{"formula": "lutetium indium fluoride Lu2InF7", "sg": "Cmmm", "xc": "HSE06", "optical absorption threshold at 10 per micron [eV]": 5.579, "R(589 nm) [%]": 5.628, "refractive index n (λ = 589 nm)": 1.622, "optical extinction coefficient at a wavelength of 589 nm": 0.000, "refractive index n (λ = 193 nm)": 1.839, "optical extinction coefficient at a wavelength of 193 nm": 0.876}
{"formula": "AsCdGeP", "sg": "I212121", "xc": "r2SCAN+rVV10", "optical absorption threshold at 10 per micron [eV]": 1.776, "R(589 nm) [%]": 42.71, "refractive index n (λ = 589 nm)": 4.161, "optical extinction coefficient at a wavelength of 589 nm": 1.555, "refractive index n (λ = 193 nm)": 1.445, "optical extinction coefficient at a wavelength of 193 nm": 2.397}
{"formula": "indium tin oxide InSnO3", "sg": "P-31m", "xc": "r2SCAN", "optical absorption threshold at 10 per micron [eV]": 3.080, "R(589 nm) [%]": 14.53, "refractive index n (λ = 589 nm)": 2.214, "optical extinction coefficient at a wavelength of 589 nm": 0.174, "refractive index n (λ = 193 nm)": 1.606, "optical extinction coefficient at a wavelength of 193 nm": 0.729}
{"formula": "indium tantalum oxide InTaO4", "sg": "C2/m", "xc": "HSE06", "optical absorption threshold at 10 per micron [eV]": 6.050, "R(589 nm) [%]": 10.23, "refractive index n (λ = 589 nm)": 1.941, "optical extinction coefficient at a wavelength of 589 nm": 0.000, "refractive index n (λ = 193 nm)": 2.937, "optical extinction coefficient at a wavelength of 193 nm": 0.805}
{"formula": "Ca2Pb4S2Se3Te", "sg": "Pmm2", "xc": "r2SCAN", "optical absorption threshold at 10 per micron [eV]": 2.005, "R(589 nm) [%]": 38.00, "refractive index n (λ = 589 nm)": 4.128, "optical extinction coefficient at a wavelength of 589 nm": 0.580, "refractive index n (λ = 193 nm)": 1.138, "optical extinction coefficient at a wavelength of 193 nm": 2.054}
{"formula": "O2SYb2", "sg": "P-3m1", "xc": "EV93", "optical absorption threshold at 10 per micron [eV]": 5.064, "R(589 nm) [%]": 15.38, "refractive index n (λ = 589 nm)": 2.290, "optical extinction coefficient at a wavelength of 589 nm": 0.000, "refractive index n (λ = 193 nm)": 2.889, "optical extinction coefficient at a wavelength of 193 nm": 0.999}
{"formula": "Sn2O3", "sg": "R-3", "xc": "r2SCANh", "optical absorption threshold at 10 per micron [eV]": 3.759, "R(589 nm) [%]": 13.40, "refractive index n (λ = 589 nm)": 2.155, "optical extinction coefficient at a wavelength of 589 nm": 0.000, "refractive index n (λ = 193 nm)": 1.751, "optical extinction coefficient at a wavelength of 193 nm": 0.817}
{"formula": "Ge4SSeTe2", "sg": "Cm", "xc": "GW (G0W0@HSE06)", "remark": "doubtful", "optical absorption threshold at 10 per micron [eV]": 0.812, "R(589 nm) [%]": 69.86, "refractive index n (λ = 589 nm)": 4.219, "optical extinction coefficient at a wavelength of 589 nm": 5.362, "refractive index n (λ = 193 nm)": 1.187, "optical extinction coefficient at a wavelength of 193 nm": 2.284}
{"formula": "GeN2OSi", "sg": "Cc", "xc": "SCAN", "optical absorption threshold at 10 per micron [eV]": 5.763, "R(589 nm) [%]": 9.665, "refractive index n (λ = 589 nm)": 1.902, "optical extinction coefficient at a wavelength of 589 nm": 0.000, "refractive index n (λ = 193 nm)": 2.428, "optical extinction coefficient at a wavelength of 193 nm": 0.496}
{"formula": "MgGaVS3Se", "sg": "Cm", "xc": "r2SCAN", "optical absorption threshold at 10 per micron [eV]": 2.918, "R(589 nm) [%]": 18.04, "refractive index n (λ = 589 nm)": 2.453, "optical extinction coefficient at a wavelength of 589 nm": 0.220, "refractive index n (λ = 193 nm)": 2.180, "optical extinction coefficient at a wavelength of 193 nm": 1.204}
{"formula": "Mg2AgGaSe2S2", "sg": "Fmm2", "xc": "HSE06", "optical absorption threshold at 10 per micron [eV]": 3.954, "R(589 nm) [%]": 15.53, "refractive index n (λ = 589 nm)": 2.301, "optical extinction coefficient at a wavelength of 589 nm": 0.000, "refractive index n (λ = 193 nm)": 2.657, "optical extinction coefficient at a wavelength of 193 nm": 1.096}
{"formula": "Na2Sb2SeS3", "sg": "Pm", "xc": "HSE06", "optical absorption threshold at 10 per micron [eV]": 2.521, "R(589 nm) [%]": 29.15, "refractive index n (λ = 589 nm)": 3.345, "optical extinction coefficient at a wavelength of 589 nm": 0.079, "refractive index n (λ = 193 nm)": 1.639, "optical extinction coefficient at a wavelength of 193 nm": 2.016}
{"formula": "GePd2Se6Si", "sg": "Cm", "xc": "r2SCANh", "optical absorption threshold at 10 per micron [eV]": 2.351, "R(589 nm) [%]": 32.36, "refractive index n (λ = 589 nm)": 3.634, "optical extinction coefficient at a wavelength of 589 nm": 0.131, "refractive index n (λ = 193 nm)": 2.226, "optical extinction coefficient at a wavelength of 193 nm": 1.758}
{"formula": "LiCaSb", "sg": "Pnma", "xc": "v2-sregTM", "optical absorption threshold at 10 per micron [eV]": 2.017, "R(589 nm) [%]": 38.61, "refractive index n (λ = 589 nm)": 4.199, "optical extinction coefficient at a wavelength of 589 nm": 0.573, "refractive index n (λ = 193 nm)": 1.071, "optical extinction coefficient at a wavelength of 193 nm": 1.931}
{"formula": "Ba4SnS5", "sg": "I4/m", "xc": "PBEsol", "optical absorption threshold at 10 per micron [eV]": 1.675, "refractive index n (λ = 589 nm)": 2.632, "refractive index n (λ = 193 nm)": 1.956, "optical extinction coefficient at a wavelength of 193 nm": 1.635}
{"formula": "In2AlPAs2", "sg": "Pm", "xc": "r2SCAN+rVV10", "optical absorption threshold at 10 per micron [eV]": 2.304, "R(589 nm) [%]": 33.07, "refractive index n (λ = 589 nm)": 3.672, "optical extinction coefficient at a wavelength of 589 nm": 0.343, "refractive index n (λ = 193 nm)": 1.403, "optical extinction coefficient at a wavelength of 193 nm": 2.610}
{"formula": "CdAl4Sb2As2Se", "sg": "Pm", "xc": "TM", "optical absorption threshold at 10 per micron [eV]": 2.417, "R(589 nm) [%]": 33.93, "refractive index n (λ = 589 nm)": 3.778, "optical extinction coefficient at a wavelength of 589 nm": 0.210, "refractive index n (λ = 193 nm)": 1.084, "optical extinction coefficient at a wavelength of 193 nm": 2.349}
{"formula": "FMg2N", "sg": "Fd-3m", "xc": "mBJ", "optical absorption threshold at 10 per micron [eV]": 5.820, "R(589 nm) [%]": 6.808, "refractive index n (λ = 589 nm)": 1.706, "optical extinction coefficient at a wavelength of 589 nm": 0.000, "refractive index n (λ = 193 nm)": 1.980, "optical extinction coefficient at a wavelength of 193 nm": 0.244}
{"formula": "Ge2Mg2Se3Te", "sg": "Cm", "xc": "HSE06", "optical absorption threshold at 10 per micron [eV]": 2.078, "R(589 nm) [%]": 44.96, "refractive index n (λ = 589 nm)": 5.006, "optical extinction coefficient at a wavelength of 589 nm": 0.555, "refractive index n (λ = 193 nm)": 1.727, "optical extinction coefficient at a wavelength of 193 nm": 2.058}
{"formula": "C9Ca9SeTe2", "sg": "P-62m", "xc": "PBEsol", "optical absorption threshold at 10 per micron [eV]": 1.911, "R(589 nm) [%]": 32.29, "refractive index n (λ = 589 nm)": 3.286, "optical extinction coefficient at a wavelength of 589 nm": 1.020, "refractive index n (λ = 193 nm)": 1.927, "optical extinction coefficient at a wavelength of 193 nm": 1.650}
{"formula": "WZ AlAs", "xc": "TPSS", "optical absorption threshold at 10 per micron [eV]": 3.010, "R(589 nm) [%]": 30.70, "refractive index n (λ = 589 nm)": 3.485, "optical extinction coefficient at a wavelength of 589 nm": 0.014, "refractive index n (λ = 193 nm)": 1.111, "optical extinction coefficient at a wavelength of 193 nm": 2.624, "expt.": "AlAs (F-43m): refractive index 2.98 (at 870 nm)"}
{"formula": "Pb5S3SnTe3", "sg": "Cm", "xc": "HSE06", "optical absorption threshold at 10 per micron [eV]": 1.736, "R(589 nm) [%]": 49.84, "refractive index n (λ = 589 nm)": 5.479, "optical extinction coefficient at a wavelength of 589 nm": 1.310, "refractive index n (λ = 193 nm)": 1.016, "optical extinction coefficient at a wavelength of 193 nm": 1.851}
{"formula": "cesium thallium potassium sulfide Cs3TlK4S4", "sg": "Pm", "xc": "MN12-SX", "optical absorption threshold at 10 per micron [eV]": 2.985, "R(589 nm) [%]": 14.53, "refractive index n (λ = 589 nm)": 2.232, "optical extinction coefficient at a wavelength of 589 nm": 0.000, "refractive index n (λ = 193 nm)": 1.587, "optical extinction coefficient at a wavelength of 193 nm": 1.049}
{"formula": "Mg8S6SeTe", "sg": "I-42m", "xc": "r2SCAN50", "optical absorption threshold at 10 per micron [eV]": 7.050, "R(589 nm) [%]": 9.251, "refractive index n (λ = 589 nm)": 1.874, "optical extinction coefficient at a wavelength of 589 nm": 0.000, "refractive index n (λ = 193 nm)": 2.366, "optical extinction coefficient at a wavelength of 193 nm": 0.058}
{"formula": "K4LiAg3Ti2S8", "sg": "P1", "xc": "PBEsol", "optical absorption threshold at 10 per micron [eV]": 2.021, "R(589 nm) [%]": 24.74, "refractive index n (λ = 589 nm)": 2.852, "optical extinction coefficient at a wavelength of 589 nm": 0.567, "refractive index n (λ = 193 nm)": 1.912, "optical extinction coefficient at a wavelength of 193 nm": 1.279}
{"formula": "scandium tantalum niobium oxide Sc2TaNbO8", "sg": "P2", "xc": "DD-RSH-CAM", "optical absorption threshold at 10 per micron [eV]": 6.231, "R(589 nm) [%]": 12.37, "refractive index n (λ = 589 nm)": 2.085, "optical extinction coefficient at a wavelength of 589 nm": 0.000, "refractive index n (λ = 193 nm)": 2.990, "optical extinction coefficient at a wavelength of 193 nm": 0.328}
{"formula": "strontium tantalum niobium oxide Sr3TaNbO8", "sg": "R3m", "xc": "GW (G0W0@HSE06)", "optical absorption threshold at 10 per micron [eV]": 7.160, "R(589 nm) [%]": 8.934, "refractive index n (λ = 589 nm)": 1.853, "optical extinction coefficient at a wavelength of 589 nm": 0.000, "refractive index n (λ = 193 nm)": 2.269, "optical extinction coefficient at a wavelength of 193 nm": 0.000}
{"formula": "Li3S3SeV", "sg": "R3m", "xc": "PBEsol", "optical absorption threshold at 10 per micron [eV]": 2.195, "R(589 nm) [%]": 26.06, "refractive index n (λ = 589 nm)": 3.081, "optical extinction coefficient at a wavelength of 589 nm": 0.115, "refractive index n (λ = 193 nm)": 1.748, "optical extinction coefficient at a wavelength of 193 nm": 0.512}
{"formula": "aluminum tantalum niobium oxide Al2TaNbO8", "sg": "P2", "xc": "PBEsol", "optical absorption threshold at 10 per micron [eV]": 3.813, "R(589 nm) [%]": 17.02, "refractive index n (λ = 589 nm)": 2.405, "optical extinction coefficient at a wavelength of 589 nm": 0.000, "refractive index n (λ = 193 nm)": 1.767, "optical extinction coefficient at a wavelength of 193 nm": 0.975}
{"formula": "AgLiCdSiSeS3", "sg": "P1", "xc": "GW (G0W0@r2SCAN)", "optical absorption threshold at 10 per micron [eV]": 4.056, "R(589 nm) [%]": 16.21, "refractive index n (λ = 589 nm)": 2.348, "optical extinction coefficient at a wavelength of 589 nm": 0.000, "refractive index n (λ = 193 nm)": 2.485, "optical extinction coefficient at a wavelength of 193 nm": 1.329}
{"formula": "sodium lanthanum rhenium nitride Na2LaReN4", "sg": "C2", "xc": "HSE06", "optical absorption threshold at 10 per micron [eV]": 3.199, "R(589 nm) [%]": 19.34, "refractive index n (λ = 589 nm)": 2.570, "optical extinction coefficient at a wavelength of 589 nm": 0.000, "refractive index n (λ = 193 nm)": 2.128, "optical extinction coefficient at a wavelength of 193 nm": 1.118}
{"formula": "wurtz-stannite Ag2CdGeS4", "xc": "OFR2", "optical absorption threshold at 10 per micron [eV]": 2.459, "R(589 nm) [%]": 24.08, "refractive index n (λ = 589 nm)": 2.894, "optical extinction coefficient at a wavelength of 589 nm": 0.288, "refractive index n (λ = 193 nm)": 2.223, "optical extinction coefficient at a wavelength of 193 nm": 1.576}